TiTaRu2 (Fm-3m, No. 225), (221) face | DFT (PBEsol) | electron work function: 4.16 eV
AgZn3 (Pmmn), (201) surface | DFT (r2SCAN) | electron work function: 4.30 eV
SrOs3RhB4 (P2, No. 3), (10-1) face | DFT (r2SCAN) | electron work function: 2.55 eV
Ac2InGe2 (P4/mbm, No. 127), (210) face | DFT (PBEsol) | electron work function: 3.57 eV
Ca2Rh3Sb (R-3m), (20-25) surface | DFT (r2SCAN) | electron work function: 3.31 eV
BeAl3 (Pm-3m), (310) surface | DFT (PBEsol) | electron work function: 4.29 eV
TiMo2ZnC2 (P63/mmc), (10-10) surface | DFT (r2SCAN) | electron work function: 4.19 eV
LaIr3B2 (P6/mmm), (10-11) surface | DFT (r2SCAN) | electron work function: 3.49 eV